First-principles data

Crystal & Case & Functional & Remark & O 1s XPS binding energy shift (initial-state approximation) referenced to the mean of all O sites in the defect-free film [eV] & Initial-state ΔBE(O 1s) vs. the same atom without the defect [eV] \\
\hline
amorphous multicomponent oxide with In, Ga and Zn cations in a mole ratio of 10:1:1 & O atom (bonded to 2 In and 1 Ga; 2.66 Å from the defect) at an O vacancy holding two H (charge 0; as two H on metals; the missing O was bonded to 2 In, 1 Ga and 1 Zn; nearest metals Ga at 2.2 Å, Zn at 2.2 Å, In at 2.2 Å, In at 2.3 Å and In at 3.6 Å) & r²SCAN & not checked against measurements; a learned potential made the glass; with the core hole its sign may differ & 0.05 & 0.06 \\
amorphous multicomponent oxide with In, Ga and Zn cations in a mole ratio of 1:3:6 & O atom (bonded to 2 Ga and 1 Zn; 3.12 Å from the defect) at an O vacancy (charge +2; the missing O was bonded to 1 Ga and 2 Zn; nearest metals Zn at 1.9 Å, Ga at 2.4 Å, Zn at 2.5 Å, Ga at 2.8 Å and Zn at 3.6 Å) & r²SCAN & not checked against measurements; a learned potential made the glass; without the cell's charged background, about 0.2 eV higher per unit of positive charge; with the core hole its sign may differ & 0.20 & 0.04 \\
a-InZnO (In:Zn = 1:1) & O atom (bonded to 2 In and 2 Zn; to 4 Zn without the defect; 1.55 Å from the defect) at an O vacancy holding one H (charge +1; as H on metal; the missing O was bonded to 3 In and 1 Zn; nearest metals In at 2.0 Å, In at 2.3 Å, In at 2.5 Å, Zn at 2.6 Å and Zn at 2.6 Å) & r²SCAN & not checked against measurements; a learned potential made the glass; without the cell's charged background, about 0.2 eV higher per unit of positive charge; with the core hole its sign may differ & 0.03 & 0.11 \\
amorphous InGaZnO$_{4}$ & O atom (bonded to 1 In and 3 Zn; 3.14 Å from the defect) at interstitial H (charge -1; as H on metal; nearest metals Zn at 1.6 Å, Zn at 1.8 Å, In at 2.7 Å, In at 2.7 Å and Zn at 3.2 Å) & r²SCAN & not checked against measurements; a learned potential made the glass; usually not the lowest form at this charge; includes a lasting rearrangement of the glass; without the cell's charged background, about 0.2 eV higher per unit of positive charge; with the core hole its sign may differ & -0.03 & 0.21 \\
a-InGaO (In:Ga = 3:1) & O atom (bonded to 2 In and 1 Ga; 3.70 Å from the defect) at interstitial H (charge +1; as a hydroxyl; nearest metals Ga at 2.3 Å, In at 2.6 Å, In at 2.8 Å, In at 3.0 Å and In at 3.0 Å) & r²SCAN & not checked against measurements; a learned potential made the glass; without the cell's charged background, about 0.2 eV higher per unit of positive charge; with the core hole its sign may differ & -0.22 & -0.04 \\
amorphous Ga-Zn oxide (Ga:Zn = 2:1) & O atom (bonded to 2 Ga and 1 Zn; 3.03 Å from the defect) at interstitial H (charge -1; as a hydroxyl; nearest metals Zn at 2.6 Å, Zn at 2.6 Å, Zn at 2.6 Å, Zn at 2.7 Å and Zn at 2.7 Å) & r²SCAN & not checked against measurements; a learned potential made the glass; metals trap two of the electrons, and in HSE06 such forms are almost never as stable as charge +1; includes a lasting rearrangement of the glass; without the cell's charged background, about 0.2 eV higher per unit of positive charge; with the core hole its sign may differ & -0.52 & -0.36 \\
amorphous multicomponent oxide with In, Ga and Zn cations in a mole ratio of 2:1:1 & O atom (of a hydroxyl; neighbours In at 2.17 Å (which has 6 O), In at 2.25 Å (6 O), In at 2.29 Å (6 O); H at 0.967 Å; 0.97 Å from the defect) at interstitial H (charge +1; as a hydroxyl; nearest metals In at 2.7 Å, In at 2.7 Å, In at 2.8 Å, In at 3.2 Å and Ga at 3.4 Å) & r²SCAN & not checked against measurements; a learned potential made the glass; without the cell's charged background, about 0.2 eV higher per unit of positive charge; with the core hole its sign may differ & 1.30 & 1.89 \\
amorphous multicomponent oxide with In, Ga and Zn cations in a mole ratio of 3:1:2 & O atom (bonded to 2 In, 1 Ga and 1 Zn; to 2 In and 1 Ga without the defect; 4.00 Å from the defect) at interstitial H (charge -1; as H on metal; nearest metals In at 1.8 Å, In at 2.1 Å, Zn at 2.6 Å, Ga at 3.1 Å and In at 3.2 Å) & r²SCAN & not checked against measurements; a learned potential made the glass; usually not the lowest form at this charge; without the cell's charged background, about 0.2 eV higher per unit of positive charge; with the core hole its sign may differ & 0.15 & 0.10 \\
amorphous multicomponent oxide with In, Ga and Zn cations in a mole ratio of 5:1:6 & O atom (bonded to 1 In, 1 Ga and 2 Zn; 3.21 Å from the defect) at an O vacancy (charge 0; the missing O was bonded to 1 In, 1 Ga and 2 Zn; nearest metals Ga at 1.5 Å, In at 2.0 Å, Zn at 2.1 Å, Zn at 2.8 Å and Zn at 2.9 Å) & r²SCAN & not checked against measurements; a learned potential made the glass; with the core hole its sign may differ & 0.08 & 0.01 \\
amorphous multicomponent oxide with In, Ga and Zn cations in a mole ratio of 1:1:2 & O atom (neighbours Ga at 1.92 Å (which has 4 O), Ga at 1.99 Å (4 O), In at 2.10 Å (5 O), Zn at 2.32 Å (4 O); 3.8 Å from the defect) at an O vacancy (charge +2; the missing O was bonded to 2 Ga and 1 Zn; nearest metals Zn at 1.9 Å, Ga at 2.2 Å, Zn at 2.5 Å, Zn at 2.6 Å and Ga at 2.9 Å) & r²SCAN & not checked against measurements; a learned potential made the glass; includes a lasting rearrangement of the glass; without the cell's charged background, about 0.2 eV higher per unit of positive charge; with the core hole its sign may differ & 1.04 & 1.35 \\
amorphous multicomponent oxide with In, Ga and Zn cations in a mole ratio of 1:2:1 & O atom (bonded to 1 In and 2 Ga; 3.49 Å from the defect) at interstitial H (charge +1; as a hydroxyl; nearest metals Zn at 2.4 Å, Zn at 2.5 Å, Zn at 2.7 Å, Ga at 3.1 Å and Ga at 3.1 Å) & r²SCAN & not checked against measurements; a learned potential made the glass; without the cell's charged background, about 0.2 eV higher per unit of positive charge; with the core hole its sign may differ & 0.28 & 0.31 \\
amorphous multicomponent oxide with In, Ga and Zn cations in a mole ratio of 2:2:1 & O atom (bonded to 1 In and 2 Ga; 3.57 Å from the defect) at interstitial H (charge +1; as a hydroxyl; nearest metals Zn at 2.4 Å, Zn at 2.6 Å, In at 2.7 Å, In at 2.7 Å and In at 2.8 Å) & r²SCAN & not checked against measurements; a learned potential made the glass; without the cell's charged background, about 0.2 eV higher per unit of positive charge; with the core hole its sign may differ & 0.58 & -0.12 \\
a-InZnO (In:Zn = 1:3) & O atom (bonded to 1 In and 3 Zn; 3.08 Å from the defect) at an O vacancy holding one H (charge +1; as H on metal; the missing O was bonded to 2 In and 2 Zn; nearest metals Zn at 1.8 Å, In at 2.2 Å, In at 2.4 Å, Zn at 2.6 Å and Zn at 3.0 Å) & r²SCAN & not checked against measurements; a learned potential made the glass; without the cell's charged background, about 0.2 eV higher per unit of positive charge; with the core hole its sign may differ & 0.17 & 0.19 \\
a-InZnO (In:Zn = 5:1) & O atom (bonded to 3 In; 3.06 Å from the defect) at an O vacancy (charge +2; the missing O was bonded to 1 In and 2 Zn; nearest metals In at 2.4 Å, Zn at 2.4 Å, Zn at 2.7 Å, In at 3.6 Å and In at 3.7 Å) & r²SCAN & not checked against measurements; a learned potential made the glass; without the cell's charged background, about 0.2 eV higher per unit of positive charge; with the core hole its sign may differ & 0.44 & 0.55 \\
amorphous In-Zn oxide (In:Zn = 1:2) & O atom (bonded to 2 In and 2 Zn; 3.21 Å from the defect) (the lower in shift of 2 such) at an O vacancy holding one H (charge -1; as H on metal; the missing O was bonded to 4 In; nearest metals In at 1.9 Å, In at 2.2 Å, In at 2.3 Å, In at 2.7 Å and Zn at 2.9 Å) & r²SCAN & not checked against measurements; a learned potential made the glass; it may ionize in a larger cell; metals trap two of the electrons, and in HSE06 such forms are almost never as stable as charge +1; without the cell's charged background, about 0.2 eV higher per unit of positive charge; with the core hole its sign may differ & -0.41 & -0.15 \\
amorphous multicomponent oxide with In, Ga and Zn cations in a mole ratio of 2:1:3 & O atom (bonded to 1 In, 1 Ga and 2 Zn; 3.53 Å from the defect) at an O vacancy (charge +2; the missing O was bonded to 2 In and 1 Zn; nearest metals Zn at 2.1 Å, In at 2.2 Å, In at 2.3 Å, In at 3.3 Å and Zn at 3.5 Å) & r²SCAN & not checked against measurements; a learned potential made the glass; without the cell's charged background, about 0.2 eV higher per unit of positive charge; with the core hole its sign may differ & -0.10 & -0.04 \\
amorphous multicomponent oxide with In, Ga and Zn cations in a mole ratio of 1:3:2 & O atom (bonded to 1 Ga and 2 Zn; 3.24 Å from the defect) at an O vacancy (charge 0; the missing O was bonded to 1 In, 1 Ga and 1 Zn; nearest metals Zn at 1.5 Å, Ga at 1.6 Å, In at 2.5 Å, Ga at 3.1 Å and Ga at 3.1 Å) & r²SCAN & not checked against measurements; a learned potential made the glass; with the core hole its sign may differ & -0.17 & 0.02 \\
amorphous In-Zn oxide (In:Zn = 2:1) & O atom (bonded to 3 In and 1 Zn; to 2 In and 2 Zn without the defect; 3.01 Å from the defect) at interstitial H (charge -1; as a hydroxyl; nearest metals Zn at 2.3 Å, Zn at 2.5 Å, In at 2.7 Å, In at 2.9 Å and In at 2.9 Å) & r²SCAN & not checked against measurements; a learned potential made the glass; it may ionize in a larger cell; metals trap two of the electrons, and in HSE06 such forms are almost never as stable as charge +1; includes a lasting rearrangement of the glass; without the cell's charged background, about 0.2 eV higher per unit of positive charge; with the core hole its sign may differ & -0.05 & -0.30 \\
amorphous multicomponent oxide with In, Ga and Zn cations in a mole ratio of 4:2:3 & O atom (bonded to 2 In and 1 Ga; 2.89 Å from the defect) at an O vacancy (charge +2; the missing O was bonded to 3 In; nearest metals In at 2.3 Å, In at 2.4 Å, In at 2.7 Å, Ga at 3.0 Å and Zn at 3.1 Å) & r²SCAN & not checked against measurements; a learned potential made the glass; includes a lasting rearrangement of the glass; without the cell's charged background, about 0.2 eV higher per unit of positive charge; with the core hole its sign may differ & 0.00 & 0.37 \\
a-InGaO (In:Ga = 1:2) & O atom (bonded to 3 Ga; 2.78 Å from the defect) at interstitial H (charge +1; as a hydroxyl; nearest metals Ga at 2.3 Å, In at 2.5 Å, Ga at 2.7 Å, Ga at 2.8 Å and In at 3.1 Å) & r²SCAN & not checked against measurements; a learned potential made the glass; without the cell's charged background, about 0.2 eV higher per unit of positive charge; with the core hole its sign may differ & 0.61 & 0.00 \\
amorphous Ga2O3 & O atom (bonded to 3 Ga; 2.40 Å from the defect) at an O vacancy (charge +2; the missing O was bonded to 3 Ga; nearest metals Ga at 1.9 Å, Ga at 2.0 Å, Ga at 2.1 Å, Ga at 2.7 Å and Ga at 2.9 Å) & r²SCAN & not checked against measurements; a learned potential made the glass; without the cell's charged background, about 0.2 eV higher per unit of positive charge; with the core hole its sign may differ & 0.88 & 0.47 \\
a-InGaO (In:Ga = 1:1) & O atom (bonded to 2 In and 1 Ga; 3.90 Å from the defect) at an O vacancy (charge +2; the missing O was bonded to 1 In and 2 Ga; nearest metals Ga at 1.7 Å, Ga at 1.8 Å, In at 2.1 Å, Ga at 3.0 Å and Ga at 3.2 Å) & r²SCAN & not checked against measurements; a learned potential made the glass; without the cell's charged background, about 0.2 eV higher per unit of positive charge; with the core hole its sign may differ & -0.46 & 0.07 \\
amorphous multicomponent oxide with In, Ga and Zn cations in a mole ratio of 3:1:1 & O atom (bonded to 2 In and 1 Ga; 3.48 Å from the defect) at an O vacancy (charge 0; the missing O was bonded to 2 In and 1 Zn; nearest metals In at 1.3 Å, In at 2.2 Å, Zn at 2.8 Å, Ga at 3.2 Å and In at 3.5 Å) & r²SCAN & not checked against measurements; a learned potential made the glass; includes a lasting rearrangement of the glass; with the core hole its sign may differ & -0.18 & -0.14 \\
amorphous multicomponent oxide with In, Ga and Zn cations in a mole ratio of 2:1:2 & O atom (bonded to 1 In, 1 Ga and 1 Zn; 3.58 Å from the defect) at an O vacancy holding two H (charge +2; as one H on metal and a hydroxyl; the missing O was bonded to 2 In and 2 Zn; nearest metals In at 2.2 Å, In at 2.6 Å, Zn at 2.7 Å, Zn at 3.0 Å and In at 3.8 Å) & r²SCAN & not checked against measurements; a learned potential made the glass; the structure isn't a minimum in HSE06; without the cell's charged background, about 0.2 eV higher per unit of positive charge; with the core hole its sign may differ & -0.29 & 0.00 \\